Calculated properties

formula  case  method  remark  result
amorphous SiO2 with 4.1 OH/nm²  inhibitor layer of pivalic acid (bound by tBuCOOH + OH* → C5H9O2* + H2O), slab cell with a surface area of 1.45 nm²  HSE06-D3(BJ)//r2SCAN+rVV10  r2SCAN+rVV10 missed its lab check on layers' densities and losses; one patch of a glass that a learned potential made; the slab has a lower form  coverage-dependent reaction energy per added molecule (0 to 0.7 molecules per nm²) -0.35 eV; coverage-dependent reaction energy per added molecule (0.7 to 1.4 molecules per nm²) -0.17 eV; coverage-dependent reaction energy per added molecule (1.4 to 2.1 molecules per nm²) 0.13 eV; coverage-dependent reaction energy per added molecule (2.1 to 2.8 molecules per nm²) 0.15 eV; coverage-dependent reaction energy per added molecule (2.8 to 3.4 molecules per nm²) 1.38 eV
CH3CH2OH(ads) → CH3CHOH(ads) + H(ads) on the Ru(0001) surface  -  harmonic transition-state theory on rev-vdW-DF2  this method missed its lab check on barriers  log10 of the forward rate constant in s⁻¹ at 200 °C 6.9; log10 of the forward rate constant in s⁻¹ at 300 °C 7.8; log10 of the forward rate constant in s⁻¹ at 400 °C 8.5; log10 kb (s⁻¹ per site, unit coverages) at 300 °C 5.8; log10 of the reaction probability per gas-surface collision at 300 °C -1.6